First-principles data

compound; system; method; remark; intrinsic-atomic-orbital (IAO) charge of Si (ground state) [e]
(001)Si/SiO2 structure (model no. 3); "Si atom (bonded to 4 Si at 2.35 to 2.39 Å; 2.3 Å from the defect's centre; 3.3 Å into the Si from the interface) at a Si vacancy (charge -1; spin moment 1 μB; 4.8 Å into the Si from the interface) in a stack"; HSE06; "one small model of the interface; atoms move off their sites"; -0.01